Simulation summary

[SevenNet-l3i5 (machine-learned potential)] HgZnCd6S6Te2 (space group P1): polycrystalline shear modulus in the Voigt-Reuss-Hill approximation = 13.93 GPa, E_Hill = 38.11 GPa, Γ-point frequency of the computational cell's topmost phonon branch = 263.9 cm-1, ΔH_mix relative to Cd3ZnS3Te (Cm) and Cd3HgS3Te (Cm) = -0.708 meV/atom, Hill-averaged Poisson ratio = 0.368, polycrystalline P-wave velocity = 3.590 km s⁻¹
[DFT-LDA] CoFe7 (space group P4/mmm), Ru dopant on a Fe site (Ru_Fe) (site 1 of 4), substituted fraction x = 1/28: D(E) averaged from about 0.4 eV below to about 0.4 eV above EF = 1.014 states/eV per atom, DOS spin polarization near EF = 10.10 %, total magnetic moment per cell = 68.03 μ_B, maximum spin magnetic moment on a single atom = 2.284 μ_B
[MACE-MPA-0 (machine-learned potential)] P, O substituting for P in a sheet, 1 in 48 (remark: doubtful: it relaxed to a cell whose proportions differ from the given one's by over 8%): substitution energy = -0.9 eV
[SevenNet-l3i5+D3(BJ) (machine-learned potential)] Sc4In3TlO8 (space group Pm): enthalpy of formation = -2.3 eV per atom